Computed values

Na4AgCl5 (No. 71), uniaxially strained by -1.5% along [010] by DFT (PBE) → computed smallest direct gap 3.075 eV
NbSSe (No. 156), +2.4% isotropic strain within the (0001) plane by AM05 (remark: doubtful) → density of states within about 0.4 eV of the Fermi level 0.722 states/eV per atom